* trigonal ordered Sn₀.₁₂₅Si₀.₈₇₅ (P3m1, trigonal), -0.8% [11̄00] uniaxial strain: CHGNet 0.3.0 (machine-learned potential) strain energy Es 0.153 meV/atom, axial stress under uniaxial loading (tensile positive) -0.295 GPa
* hexagonal zinc telluride (P6₄22, hexagonal), +1.5% [0001] uniaxial strain: Stillinger-Weber (force field) (remark: doubtful: it relaxed to a cell whose proportions differ from the given one's by over 8%) strain energy Es 1.094 meV/atom, axial stress under uniaxial loading (tensile positive) 0.943 GPa
* WAlO4 (C2/m), +1% biaxial strain in the (010) plane, other dimensions held: r²SCAN strain energy Es 3.769 meV/atom, mean biaxial stress (tension positive) 5.948 GPa
* orthorhombic Ca₂MgPAs (Cmc2₁, orthorhombic), +2.4% biaxial (010) strain at constant perpendicular cell length: WC strain energy Es 10.03 meV/atom, mean biaxial stress (tension positive) 2.624 GPa
* monoclinic PbGe₂Te₃ (Cm, monoclinic), +2% biaxial (001) strain at constant perpendicular cell length: r²SCAN strain energy Es 4.955 meV/atom, mean biaxial stress (tension positive) 1.230 GPa
* orthorhombic RuAsP (Pmn2₁, orthorhombic), (001) plane strained biaxially by +2%: r²SCAN strain energy Es 15.49 meV/atom, mean biaxial stress (tension positive) 7.756 GPa
* orthorhombic CsAuZnSe₂ (Cmme, orthorhombic), strained +2.25% in shear between [001] and [100]: MACE-MPA-0 (machine-learned potential) strain energy Es 0.520 meV/atom, shear stress τ 0.237 GPa
* rhombohedral InGa₄PAs₄ (R3m, rhombohedral), (0001) plane strained biaxially by +1.5%: r²SCAN strain energy Es 5.037 meV/atom, mean biaxial stress (tension positive) 2.243 GPa